{"compound": "Cd3HgTe4", "space_group": "P3m1", "system": "-0.5% biaxial strain parallel to (0001)", "method": "DFT (PBEsol)", "lattice constant a [Å]": 4.568, "lattice constant c [Å]": 30.22, "density [g/cm³]": 6.375, "mean distance to the nearest neighbour [Å]": 2.807, "shortest distance from Te to its first shell of neighbours [Å]": 2.805, "longest distance from Te to its first shell of neighbours [Å]": 2.821}
{"compound": "PtZnO2", "space_group": "P4/nmm", "system": "-2.25% biaxial strain parallel to (001)", "method": "SCAN", "remark": "doubtful", "hole mass (harmonic mean over directions) [m_e]": 0.556}
{"compound": "TaNbCN", "space_group": "P4/mmm", "system": "+1.2% biaxial strain in the (100) plane", "method": "LAK", "calculated band gap [eV]": 0.00}
{"compound": "Rb2SeCl3I3", "space_group": "R3m", "system": "at a pressure of 6 GPa", "method": "DFT (PBEsol)", "mean electron mass [electron masses]": 0.21}